DFT results

1. InS2Y [R3m, no. 160]: r2SCAN+SOC valence spin splitting 0.00 meV, conduction spin splitting 0.00 meV, conduction spin splitting coefficient α 0.07 eV Å
2. In3PdSr2 [Cm, no. 8]: r2SCAN elastic constant (C46) 6.5 GPa